crystal  system  method  remark  passivation reaction energy (negative if exothermic) exchanging atoms with H2 molecules and O2 molecules (Fermi level at mid-gap of Si) [eV]  passivation reaction energy (negative if exothermic) from H2O, releasing 1/2 H2 (Fermi level at mid-gap of Si) [eV]
O vacancy with added OH near the interface of SiO2 on Si(001) (model 2)  located in Si, interface 1 at a distance of 0.8 Å  HISS  one site in one model; a lower structure may be missing; not checked against measurements  -3.52  -0.76